When the band of the antisymmetric Si-C stretch of CH3 bonded to Si (mixed with the rock of CH3 bonded to Si; one mode per cell) at the reacting site after the step O-H* + SiMe3(NMe2) → O-SiMe3* + HNMe2 on OH-terminated α-cristobalite SiO2(101) with 4.9 single Si-OH groups per nm² (A_cell = 1.6 nm²) is calculated with rev-vdW-DF2 (remark: not checked against measurements; the product may have lower forms; less sure, as it couples to atoms that were held), the infrared intensity (per cell, field normal to the surface) is 0.5 km/mol.